Calculations on a two-dimensional structure of germanium selenide (GeSe) with revTPSS yield an E_vac − E_CBM of 3.3 eV.
With GGA-PBEsol, we obtain for a two-dimensional structure of SnGeSb4Te8 (remark: doubtful) an E_vac − E_CBM of 4.2 eV.
Calculations on the (11-20) facet of Ga2NP (No. 156) (7.1 Å film) with GGA-PBEsol yield an E_vac − E_CBM of 4.4 eV.
With GGA-PBE, we obtain for the (001) facet of scheelite-type lead molybdate (6.2 Å film) an E_vac − E_CBM of 4.1 eV.